{"compound": "pristine Cu(100)", "system": "surface Cu atom (bonded to 8 Cu, and to Mo of the adsorbate; level with the adsorbate-free surface's top heavy atom) beside reacted MoO2Cl2 (split into ClMoO2 (on Cu) and Cl (on Cu)), coverage 0.99 × 10¹⁴ cm⁻²", "method": "r2SCAN+rVV10", "remark": "other products may be lower", "shortest bond length Cu-Cu [Å]": 2.44, "longest bond length Cu-Cu [Å]": 2.65, "bond length Cu-Mo (to the adsorbate) [Å]": 2.44}